Computed values

LDA gives orthorhombic HfCrN (Cmmm) (sheared by +3.38% between the [100] and [001] axes) a magnetic moment of 0.00 μB/atom.

r²SCAN gives hexagonal Ba₂FeTe₃ (P6̄) a magnetic moment of 0.67 μB/atom.